First-principles data

| crystal | symmetry | method | result |
|---|---|---|---|
| Ga₂IrNiLa | P4/nmm | r2SCAN | average interband contribution to Im(ε) in the 800–2500 nm range 36 |
| Zr₃HgRb₂O₈ | R3m | r2SCAN | minimum Zr–O interatomic distance 2.05 angstrom; minimum Hg–O interatomic distance 2.14 angstrom; minimum Rb–O interatomic distance 2.75 angstrom |
| GaSc₂P | Cmcm | r2SCAN | R at λ = 450 nm 47 %; R at λ = 550 nm 45 %; R at λ = 633 nm 47 %; R at λ = 650 nm 46 % |
| Ga₃O₇As | R3m | r2SCAN | Bader volume averaged over Ga sites 7.9 Å^3; Bader volume averaged over As sites 7.4 Å^3; Bader volume averaged over O sites 13.7 Å^3 |
| LaZnAl | C2/m | r2SCAN | compression modulus 56 GPa |
| Yb5Si3 | P63/mcm | r2SCAN | net magnetization 0.081 T; electron spin polarisation at εF -73 % |
| MgCr4Se8 | F-43m | r2SCAN | volume scaling exponent of the magnetic moment 0.62; hydrostatic bulk modulus 51.5 GPa |
| C15H7BBr4F2N2 | C2/c | r2SCAN+rVV10 | hole effective mass mh* at 11° from the (001) normal 9.0 m0; hole effective mass at 11 degrees from the crystallographic a direction 18 m0; m*h,b 46 m0 |
| CuSc6I10 | P-1 | r2SCAN+rVV10 | ρλ figure of merit along the worst transport axis 111 ×10⁻¹⁶ Ω m² |
| CoFeAlO4 | P4122 | r2SCAN+U | mean net atomic charge of Co from Bader analysis 1.37 e; mean net atomic charge of Fe from Bader analysis 1.91 e; mean net atomic charge of Al from Bader analysis 2.58 e; mean net atomic charge of O from Bader analysis -1.47 e |
| TiAsTe | Immm | r2SCAN | compression modulus 87 GPa |
| Ga₂Ag₄Ca | R-3m | r2SCAN | abs. cross section per particle volume (small sphere in water, 400–700 nm) 36 μm²/μm³; abs. cross section per particle volume (small sphere in water, 700–1350 nm) 2.4 μm²/μm³ |